Calculated properties

Formula	Symmetry	Method	Electron effective mass [m_e]
RbK4AuBi2	R-3m, no. 166	GGA-PBEsol	0.13